DFT results

* Pb$_{2}$SSe in P4/mmm, no. 123, 3/3 SL: DFT-PBE volume 28.5 Å³ per atom